DFT results

monoclinic Sn7S2Se2Te3 (space group C2/m); MACE-MPA-0 (machine-learned potential); mean atomic volume 29 A^3/atom
orthorhombic CuLaCa (space group Cmcm); HSE; mean atomic volume 32 A^3/atom